Formula & Space group & System & Functional & Remark & Result \\
\hline
chalcopyrite CuGaSe$_{2}$ & - & under uniaxial strain of +1% in the [001] direction & PBEsol+D3(BJ) & - & minimum optical phonon frequency ω$_{min}$ at the Γ point (imaginary modes negative) 55.52 cm^-1 \\
rhombohedral Al$_{2}$PSb & R3m, #160 & (0001) in-plane biaxial strain of +2% & PET-OMat-S (machine-learned potential) & - & minimum optical phonon frequency ω$_{min}$ at the Γ point (imaginary modes negative) 71.51 cm^-1 \\
rhombohedral CuZnSn$_{2}$O$_{6}$ & R3, #146 & - & MACE-MPA-0 (machine-learned potential) & - & minimum optical phonon frequency ω$_{min}$ at the Γ point (imaginary modes negative) 108.4 cm^-1 \\
rhombohedral HfTa$_{2}$WC$_{4}$ & R3m, #160 & - & MACE-MPA-0 (machine-learned potential) & - & minimum optical phonon frequency ω$_{min}$ at the Γ point (imaginary modes negative) 49.48 cm^-1 \\
orthorhombic MgHg$_{2}$O$_{3}$ & Cmc2$_{1}$, #36 & - & PBEsol & - & minimum optical phonon frequency ω$_{min}$ at the Γ point (imaginary modes negative) 32.48 cm^-1 \\
CsCl-type AgLa & Pm$\bar{3}$m, #221 & biaxially strained by +2% in the (001) plane, cell otherwise fixed & PBE & - & minimum optical phonon frequency ω$_{min}$ at the Γ point (imaginary modes negative) 86.41 cm^-1 \\
wurtzite InSb & - & (0001) in-plane biaxial strain of -1.5% & r²SCAN+rVV10 & - & minimum optical phonon frequency ω$_{min}$ at the Γ point (imaginary modes negative) 32.64 cm^-1 \\
full-Heusler NbFe$_{2}$Al & Fm$\bar{3}$m, #225 & (001) in-plane biaxial strain of +1.5% & PBEsol & - & minimum optical phonon frequency ω$_{min}$ at the Γ point (imaginary modes negative) 222.5 cm^-1 \\
hexagonal CuSn$_{4}$As$_{3}$ & P$\bar{6}$m2, #187 & - & PET-OMAD-S (machine-learned potential) & - & minimum optical phonon frequency ω$_{min}$ at the Γ point (imaginary modes negative) -58.40 cm^-1 \\
trigonal Si$_{2}$GeSn & P3m1, #156 & biaxially strained by +2% in the (0001) plane, cell otherwise fixed & PBE & - & minimum optical phonon frequency ω$_{min}$ at the Γ point (imaginary modes negative) 59.65 cm^-1 \\
Nb2WMoO8 & C2/m & - & PET-OMat-S (machine-learned potential) & doubtful: it relaxed to a cell whose proportions differ from the given one's by over 8% & minimum optical phonon frequency ω$_{min}$ at the Γ point (imaginary modes negative) -109.5 cm^-1 \\
rhombohedral Zn$_{2}$HfSnO$_{6}$ & R3, #146 & at 16 GPa & PBEsol & - & minimum optical phonon frequency ω$_{min}$ at the Γ point (imaginary modes negative) 117.3 cm^-1; mean electronic dielectric constant ε$_{∞}$ 4.547; direction-averaged n(0) 2.132; birefringence Δn (n$_{e}$ − n$_{o}$) -0.057 \\